First-principles data

We ran transition-state theory on ωB97M-V//r²SCAN+rVV10 on bis(ethylbenzene)molybdenum adsorbed on a full inhibitor layer of (dimethylamino)trimethylsilane (bound by SiMe3(NMe2) + H* → SiC3H9* + C2H7N; 2.8 per nm²), less one molecule per cell, on amorphous SiO2 with 4.1 OH/nm² (1.45 nm² surface unit cell) (remark: not checked against measurements; one patch of a glass that a learned potential made; the slab has a lower form; with estimated vibrations) and found that its Arrhenius activation energy of molecular desorption at 250 °C is 0.88 eV, its log10 of the molecular desorption rate constant in s⁻¹ at 150 °C is 8.0, its log10 of the molecular desorption rate constant in s⁻¹ at 250 °C is 10.0 and its log10 of the molecular desorption rate constant in s⁻¹ at 350 °C is 11.3.
We ran transition-state theory on r²SCAN+rVV10 on phenylphosphonic acid adsorbed on bare TiN(100) (1.16 nm² cell) (remark: not checked against measurements) and found that its Arrhenius activation energy of molecular desorption at 250 °C is 2.18 eV, its lg(A/s⁻¹) for desorption of the undissociated molecule, T = 250 °C is 20.3, its log10 of the molecular desorption rate constant in s⁻¹ at 150 °C is -5.7, its log10 of the molecular desorption rate constant in s⁻¹ at 250 °C is -0.7, its log10 of the molecular desorption rate constant in s⁻¹ at 350 °C is 2.6 and its log10 of the molecular desorption rate constant in s⁻¹ at 450 °C is 5.0.
We ran transition-state theory on rev-vdW-DF2//r²SCAN+rVV10 on dicarbonyl(methylcyclopentadienyl)(nitrosyl)molybdenum adsorbed on a full inhibitor layer of acetic acid (bound by AcOH + NH2* → C2H3O2* + NH3; 4.3 per nm²), less one molecule per cell, on a-Si3N4 with 4.3 NH2/nm² and 4.3 NH/nm² (1.16 nm² surface unit cell) (remark: not checked against measurements; one patch of a glass that a learned potential made; the slab has a lower form; with estimated vibrations) and found that its Arrhenius activation energy of molecular desorption at 250 °C is 0.61 eV, its log10 of the molecular desorption rate constant in s⁻¹ at 150 °C is 10.6, its log10 of the molecular desorption rate constant in s⁻¹ at 250 °C is 12.0 and its log10 of the molecular desorption rate constant in s⁻¹ at 350 °C is 13.0.
When MoCl5 adsorbed on a full inhibitor layer of C6H6 (bound by C6H6 → C6H5* + ½ H2; 2.7 per nm²) on W(110) (clean surface) (1.48 nm² surface unit cell) is calculated with transition-state theory on r²SCAN+rVV10 (remark: not checked against measurements; each molecule is taken to wait as the bound ion; it binds more strongly between the inhibitors; the adsorbed precursor is ionized, so this holds only at about one per cell; with estimated vibrations), the Arrhenius activation energy of molecular desorption at 400 °C is 1.69 eV, the lg(A/s⁻¹) for desorption of the undissociated molecule, T = 400 °C is 16.8, the log10 of the molecular desorption rate constant in s⁻¹ at 250 °C is 0.5, the log10 of the molecular desorption rate constant in s⁻¹ at 400 °C is 4.2 and the log10 of the molecular desorption rate constant in s⁻¹ at 550 °C is 6.5.